First-principles data

- PdTiGe (F-43m, #216): r²SCAN net magnetization 0.00 μB per atom
- TiMnO4 (Cmmm, #65): r²SCANh net magnetization 0.00 μB per atom
- FeYGe2O7 (C2/m, #12): r²SCAN+U net magnetization 0.00 μB per atom
- Zn2La5O2 (Ima2, #46): r²SCAN+rVV10 net magnetization 0.00 μB per atom
- Cs2TeS2 (Cmc21): r²SCAN+rVV10 net magnetization 0.00 μB per atom
- Y2ZnSe4 (Fd-3m): r²SCAN+rVV10 net magnetization 0.00 μB per atom
- ReBiO4 (Cmcm, #63): r²SCAN (remark: the magnetic order is undecided) net magnetization 0.00 μB per atom
- TaO2I (Cmcm, #63): r²SCAN net magnetization 0.00 μB per atom
- Cu3Sb2Te3 (Pmmn, #59): r²SCAN net magnetization 0.00 μB per atom
- Sn3InRh2 (Fmm2, #42): r²SCAN net magnetization 0.00 μB per atom
- Al4Cu4PSe6I (F-43m, #216): r²SCAN+rVV10 net magnetization 0.00 μB per atom
- Y8ZrN11 (P4/mmm): r²SCAN net magnetization 0.00 μB per atom
- Hf4U3P8 (R-3m, #166): r²SCAN net magnetization 0.45 μB per atom
- ScCuO3 (P63/mmc, #194): r²SCAN+U net magnetization 0.00 μB per atom
- Rh3RuMg8Ca3 (I4/mmm, #139): r²SCAN net magnetization 0.00 μB per atom
- Ag3LaO6 (P21/m, #11): r²SCAN net magnetization 0.00 μB per atom
- In2Ag3Sc (P-62m, #189): r²SCAN net magnetization 0.00 μB per atom
- Ir2Ru3V (P1, #1): r²SCAN net magnetization 0.00 μB per atom
- cesium trivanadate (P21/m, #11): r²SCAN+rVV10 net magnetization 0.00 μB per atom
- InCsO2 (Pna21, #33): r²SCAN net magnetization 0.00 μB per atom
- LaTh2Ru3 (P2/c): r²SCAN net magnetization 0.00 μB per atom
- Mo2AgO7 (P-421m, #113): r²SCAN+U net magnetization 0.00 μB per atom
- Al2Re3Si4 (Fmmm, #69): r²SCAN net magnetization 0.00 μB per atom
- MnCo3Ag3O8 (P2/m, #10): r²SCAN+U+rVV10 (remark: the magnetic order is undecided) net magnetization 0.20 μB per atom